First-principles data

Calculations on a (110) slab of Mg₂Sc₃Cu intermetallic [P4/mmm] (film 6.9 angstroms in thickness) with SevenNet-l3i5 (machine-learned potential) yield a specific surface energy of 0.85 J/m^2.
Calculations on a (100) slab of TlNa₂PO₄ [I4̄2m] (film 5.6 angstroms in thickness) with HSE06 yield a conduction band minimum below the vacuum level of 1.95 eV.
Calculations on CaLaBi6 [P4/mmm] with r²SCAN yield a unit cell dimension a of 4.999 Å and a unit-cell parameter c of 9.960 Å.
With rev-vdW-DF2, we obtain for Ca substituting for La in LaPd2Sb2 [Cmme] (1 in 6) a D(E) averaged from about 0.4 eV below to about 0.4 eV above E_F of 0.401 states/eV per atom.
With PBEsol, we obtain for MgZrRhZn intermetallic [F4̄3m] a second-order elastic constant C44 of 60.70 GPa, a polycrystalline Poisson's ratio ν (Hill average) of 0.346, a longitudinal sound speed in the polycrystalline material of 5.067 km s⁻¹, a polycrystalline shear wave velocity of 2.457 km s⁻¹ and a Debye temperature derived from elastic moduli of 322.7 K.
With r²SCAN+D3(BJ)-ATM, we obtain for a (010) slab of silver gold sulfide (Ag₃AuS₂) [Ibam] (film 6.3 angstroms in thickness) a specific surface energy of 0.43 J/m^2.
Calculations on As on the P site (6-fold site) in molybdenum phosphide (Mo₂P₃) [P6̄m2] (1 out of 21) with PBEsol yield a ΔE_sub of 1.03 eV.
Calculations on Cu substituting for Ni in CaYNi2As2 [P63/mmc] (1 in 12) with r²SCAN yield a unit cell dimension a of 4.021 Å, a unit-cell parameter c of 16.10 Å, a ⟨d⟩ from the doped site to its 3 NNs of 2.353 Å and a volume change per atom of 0.249 %.